Computed values

Stillinger-Weber (force field) gives Hg1 S2 Te2 Zn3 (R3m, no. 160) an arithmetic mean of the Voigt and Reuss shear moduli of 27.17 GPa, an E_VRH of 73.84 GPa, an elastic constant C11 of 143.8 GPa, an elastic constant C12 of 76.82 GPa, an elastic constant C13 of 61.51 GPa and an elastic constant C33 of 109.6 GPa.